DFT results

We ran vdW-DF-cx on the (11-20) surface of MgCdZn2S4 in R3m (7.8 Å film) and found that its VBM depth below vacuum is 6.0 eV. We ran GGA-PBEsol on Zr2SnGeO8 in P2/m, monoclinic and found that its volume per atom is 12 Å^3/atom.